{"compound": "YHF", "space_group": "F-43m", "method": "SevenNet-0 (machine-learned potential)", "second-order elastic constant C11 [GPa]": 62.30, "second-order elastic constant C12 [GPa]": 74.07, "second-order elastic constant C44 [GPa]": -0.88}